First-principles data

With r2SCAN, we obtain for ZrSi2 [#63] (C49 structure with c < a < b, stretched along [100], all other stresses fully relaxed) (remark: not checked against measurements; in r2SCAN an instability sets in before the peak) an engineering tensile strain at the peak stress of 22.5 %.

With r2SCAN+rVV10 on rev-vdW-DF2 geometries, we obtain for an ordered monolayer of the silanetriol C4H12O3Si (O-H* + R-Si(OH)3 → O-Si(OH)2R* + H2O, R = butyl) on monoclinic HfO2(-111), hydroxylated with 2.3 singly coordinated (terminal) OH and 2.3 bridging OH per nm² (2.29 molecules per square nanometre, with 1 in the computational cell) (remark: this kind of calculation missed its lab check; such changes were mostly too negative; the silanes aren't cross-linked; protons moved, so the layer isn't quite the equation's product; includes a rearrangement of the surface) a change in work function on coating (the step in the vacuum level, with no band bending) of -1.28 eV.

With r2SCAN+rVV10, we obtain for monoclinic (P21/c) HfO2 with Mg on 3.12% of the cation sites, compensating vacancies on 1.56% of the O sites and uncompensated vacancies on 3.12% of the O sites (stress-free, one quasi-random Hf31MgO61 cell) a density of 9.957 g/cm³ and an effective polar phonon frequency of 350 cm-1.

With PBE0-D3(BJ)//ωB97X-D3(BJ), we obtain for the gas-phase ligand exchange Ni(acac)2 + AlI3 → Ni(acac)I + Al(acac)I2 (acac: acetylacetonate) (remark: not checked against measurements; a ground state's spin is unsure) a reaction enthalpy at 298 K of -125.0 kJ/mol.